First-principles data

GaN (gallium nitride), B substitutional on Ga adjacent to a Li substitutional on Ga, charge -1, spin 1/2, about C1 symmetry, nucleus: Li with 3 N at 1.95 to 1.96 Å, part of the defect, 2.56 Å from the atom with the most spin by DD-PBE0 on HSE06 geometries → contact hyperfine coupling to the lithium-7 nucleus -4.56 MHz, anisotropic ⁷Li hyperfine constant b (A∥ = a + 2b) 2.08 MHz, ⁷Li quadrupole coupling constant (QCC) -0.40 MHz, Voronoi atomic spin population ρ 0.016 electrons
Ge4SeS3 [P-1], Rh on Ge's site, an ordered alloy, on the 2i site with 2 S + 1 Se neighbours at a mean 2.48 Å by r2SCAN+rVV10 → Q_Bader(Rh), q = +1 0.36 e, Q_Bader(Rh), q = 0 0.30 e, Q_Bader(Rh), q = -2 -0.01 e, Q_Bader(Rh), q = -3 -0.13 e
bcc Mo Σ9 (221)[11̄0] symmetric tilt grain boundary, H diffusion by PBEsol (remark: the same calculation in r2SCAN missed its lab check) → solute segregation energy from the preferred site in bulk molybdenum (negative for binding) -0.92 eV
hafnon (hafnium silicate), N substitutional on O adjacent to a P substitutional on Si, charge 0, atom: N with 1 P at 1.55 Å and 2 Hf at 2.11 to 2.21 Å, part of the defect by PBEsol ΔSCF on r2SCAN geometries (remark: such values missed their lab check) → N 1s core-level shift with respect to N_O in the -1 charge state 1.26 eV
RhAl [Pm-3m], Bi migration by the vacancy mechanism, on Al's site, paired with a vacancy of Al by r2SCAN (remark: this method missed its lab check; an upper bound) → Q at fixed vacancy concentration 1.43 eV
one chromium atom adsorbed on a 1T-phase ZrS₂ monolayer by r2SCAN+rVV10 (remark: this method missed its lab check on barriers; may depend on the cell and k-mesh) → lowest hopping diffusion barrier 0.634 eV
individual F atom on an uncovered RuAl(110) substrate by r2SCAN+rVV10 (remark: not checked against measurements; the slab's magnetism may be an artefact) → E_ads (vs. isolated atom, negative = bound) -4.596 eV
pseudomorphic Si₀.₅Ge₀.₅/Si(001), Si atom (bonded to 2 Si at 2.35 to 2.41 Å and 1 Ge at 2.40 Å; 2.1 Å from the defect's centre; 6.2 Å into the Si0.5Ge0.5 from the interface) at a Ge vacancy (charge -1; spin moment 1 μB; 4.9 Å into the Si0.5Ge0.5 from the interface) in a stack by PBEsol ΔSCF on HSE06 geometries (remark: atoms' shifts narrowly missed their lab check; one small model of the interface; the frozen core made Si's shifts 12% too large in test molecules) → initial-state part of ΔEB(Si 2p) w.r.t. the mean EB of interior sites in Si₀.₅Ge₀.₅ with the defect absent -0.28 eV, screening part of ΔBE(Si 2p) vs. avg. BE inside defect-free Si₀.₅Ge₀.₅ -0.39 eV
product complex of the gas-phase protolysis ScCp2Cl + HCl → ScCpCl2 + CpH, singlet by PBE0-D3(BJ)//ωB97X-D3(BJ) (remark: not checked against measurements) → H_rel (298 K, separated reactants as zero) -67.5 kJ/mol
polar orthorhombic hafnium oxide [Pca2₁], C substitutional on O adjacent to a H interstitial defect, charge +1, at a 3-fold site of O, C1 symmetry, local vibrational mode: the 3rd highest of 4, a bend or wag of H across its bond to C by PBEsol at r2SCAN's lattice → harmonic wavenumber ν̃ 852 cm⁻¹
amorphous Al₂O₃/amorphous SiO₂ heterostructure, Si atom (bonded to 4 O at 1.59 to 1.83 Å; 2.3 Å from the defect's centre; 2.2 Å into the amorphous SiO2 from the interface) at an O vacancy (charge +2; 3.1 Å into the amorphous SiO2 from the interface) in a stack by HSE06 ΔSCF (remark: atoms' shifts narrowly missed their lab check; one small model of the interface; atoms move off their sites; the frozen core made Si's shifts 12% too large in test molecules; not converged with the cell's size) → core-level shift (CLS) of Si 2p from its mean binding energy inside the pristine (defect-free) amorphous SiO₂ 1.94 eV
gaseous AlH3(NHMe2), name: (dimethylamine)trihydridoaluminium by G0W0@ωB97X-D3(BJ)//ωB97X-D3(BJ) (remark: not checked against measurements) → electron binding energy of occupied level 8, numbered downward from the highest with degenerate levels taken together 18.3 eV, electron binding energy of occupied level 9, numbered downward from the highest with degenerate levels taken together 22.4 eV, electron binding energy of occupied level 10, numbered downward from the highest with degenerate levels taken together 24.2 eV, electron binding energy of occupied level 11, numbered downward from the highest with degenerate levels taken together 30.0 eV
TaP (tantalum phosphide) [I4₁md], isolated 1.14 nm thick (001) slab, 8 atomic layers, unlike faces with the top one Ta-terminated, with 9 O atoms/nm² adsorbed in an ordered layer on the top face by r2SCAN (remark: this method missed its lab check on elements' work functions) → average work function of the top and bottom surfaces 5.45 eV
H interstitial near the Si(110) interface with SiO₂, 1.3 Å into the amorphous SiO2 from interface 1, bonded to 2 Si at charge +1, bonded to 1 Si at charge -1 by HSE06 (remark: one site in one model; a metastable level; its rebonding leaves an atom further out short of a bond; its depth differs with its charge; this method missed its lab check) → (+1/0) charge transition level above the Si VBM 1.02 eV, EC − Et (+1/0, Si) 0.11 eV, Fermi level above the amorphous SiO₂ VBM at which charge states +1 and 0 have equal formation energy 4.55 eV, thermodynamic transition level (+1/0), energy below the conduction band minimum of amorphous SiO₂ 2.92 eV
nitrogen at the coincidence-lattice interface of iridium (111) with the (0001) face of β-phase Si₃N₄, one solute atom per 1.60 nm², matched at 25:3 surface cells, rotated by 30°, Si3N4 strained by 3.2% and 3.2% by RPBE (remark: not checked against measurements; an idealized interface, with no sites tried inside the Si3N4; may include a gain of the host's own) → ΔE_seg for the lowest-energy segregation site, bulk Ir interstitial reference (negative = attractive) -2.62 eV
amorphous Ga-Zn oxide (Ga:Zn = 5:1), O atom (bonded to 2 Ga and 1 Zn; 3.39 Å from the defect) at an O vacancy (charge 0; the missing O was bonded to 1 Ga and 2 Zn; nearest metals Ga at 1.5 Å, Zn at 1.6 Å, Zn at 2.5 Å, Ga at 3.2 Å and Ga at 3.5 Å) by r2SCAN (remark: not checked against measurements; a learned potential made the glass; with the core hole its sign may differ) → initial-state ΔBE(O 1s) vs. the O mean in the defect-free film -0.30 eV, initial-state chemical shift of the O 1s XPS binding energy from the same atom's defect-free value 0.06 eV